[scalar-relativistic r²SCAN] an isolated pair of neutral O and Cr atoms, lowest electronic state found, relative to the separate atoms (remark: not checked against measurements): potential energy of interaction with the atoms 0.125 Å apart = 9510.5 eV, potential energy of interaction with the atoms 0.15 Å apart = 6929.5 eV, potential energy of interaction with the atoms 0.2 Å apart = 3974.1 eV, potential energy of interaction with the atoms 0.25 Å apart = 2459.0 eV, potential energy of interaction with the atoms 0.3 Å apart = 1624.4 eV, potential energy of interaction with the atoms 0.35 Å apart = 1132.8 eV